First-principles data

## α-cristobalite SiO<sub>2</sub> (101) with silanol number α<sub>OH</sub> = 4.9 nm⁻² (single silanols), S atom (in C2H6OSSb; bonded to H and Sb) of the adsorbed product of the step O-Sb(OEt)2* + H2S → O-Sb(OEt)(SH)* + EtOH (earlier: Sb(OEt)3 binds at O-H and loses OEt as EtOH), adsorption density 0.61 nm⁻²
HSE06 ΔSCF on r2SCAN+rVV10 geometries results
remark: its lab check passed, but had no case like this; the product may have lower forms; less sure, as electrons probably drifted into a level that the hole pulls down
E<sub>B</sub>(S 2p3/2) (adsorbate-free surface E<sub>vac</sub> = 0, calibrated to one experimental line): 168.31 eV

## Al<sub>2</sub>SiO<sub>5</sub> on (0001)-oriented GaN, added S atom (bonded to 3 Ga at 2.23 to 2.25 Å; 0.6 Å into the GaN from the interface at the N face (000-1) of GaN) at an N dangling bond (backed by three Ga) with S in place of the N (charge 0; 0.6 Å into the GaN from the interface at the N face (000-1) of GaN) in a stack
r2SCAN ΔSCF on HSE06 geometries results
remark: atoms' shifts narrowly missed their lab check; one small model of the interface
sulfur 2p3/2 core-electron binding energy (ref. GaN VBM, single-line experimental calibration): 160.46 eV